monoclinic CaMg3Ti4O12 [No. 6] by BEEF-vdW (remark: doubtful: the cell and its end members may not have kept one structure) → energy of mixing from CaTiO3 and MgTiO3 in the Pnma structure 12.51 meV/atom